DFT results

Q: What does r2SCAN give for barium molybdenum oxide (Ba₂MoO₄) (Pnma)?
A: The density ρ is 5.66 g/cc and the E_coh is 5.55 eV atom⁻¹.

Task: estimate the r2SCAN+rVV10 result for lanthanum gallium phosphide (La₃GaP₄) (Pmc2₁).
Answer: density ρ 5.19 g/cc, ΔE vs. competing phases 59 meV atom⁻¹, E_coh 5.17 eV atom⁻¹ and Fermi-level density of states 0.03 per eV per atom

Q: What does r2SCAN give for rubidium cerium mercury oxide (RbCeHgO₃) (C2/m)?
A: The density ρ is 6.26 g/cc, the ΔE vs. competing phases is 117 meV atom⁻¹ and the E_coh is 4.51 eV atom⁻¹.

Task: estimate the r2SCAN result for niobium beryllium boride (Nb₂BeB₂) (P4/mbm).
Answer: density ρ 6.55 g/cc, E_coh 6.35 eV atom⁻¹ and Fermi-level density of states 0.405 per eV per atom

Task: estimate the r2SCAN result for the Hf-Fe-Cu compound HfFeCu₂ (R3m).
Answer: density ρ 10.88 g/cc, ΔE vs. competing phases 80 meV atom⁻¹, E_coh 4.82 eV atom⁻¹ and Fermi-level density of states 0.63 per eV per atom

Q: What does r2SCAN give for Ba4Ni2O7 (C2/m)?
A: The density ρ is 6.24 g/cc and the E_coh is 5.08 eV atom⁻¹.

Task: estimate the r2SCAN result for Be3P2 (I41/amd).
Answer: density ρ 2.24 g/cc and E_coh 3.96 eV atom⁻¹
Experiment gives Be3P2 (cubic, anti-Mn2O3 type, Ia-3) a density of 2.25 g/cm³ (298 K).

Q: What does r2SCAN+rVV10 give for tantalum rhenium selenide (TaReSe₃) (Pm) (no spin)?
A: The density ρ is 10.35 g/cc, the E_coh is 5.41 eV atom⁻¹ and the Fermi-level density of states is 0.178 per eV per atom.

Task: estimate the r2SCAN result for chromium zinc germanide (Cr₂ZnGe) (C2/m).
Answer: density ρ 6.62 g/cc, ΔE vs. competing phases 231 meV atom⁻¹, E_coh 2.90 eV atom⁻¹ and Fermi-level density of states 0.36 per eV per atom

Q: What does r2SCAN give for aluminum molybdenum nitride (AlMo₄N₅) (P2₁2₁2)?
A: The density ρ is 7.49 g/cc, the ΔE vs. competing phases is 51 meV atom⁻¹, the E_coh is 5.72 eV atom⁻¹ and the Fermi-level density of states is 0.11 per eV per atom.

Task: estimate the r2SCAN result for Cu2Be2GeO5 (P-1).
Answer: density ρ 4.70 g/cc, ΔE vs. competing phases 136 meV atom⁻¹ and E_coh 5.11 eV atom⁻¹

Q: What does r2SCAN give for MgSiF₆ (Pn-3)?
A: The density ρ is 2.99 g/cc, the ΔE vs. competing phases is -57 meV atom⁻¹ and the E_coh is 5.06 eV atom⁻¹.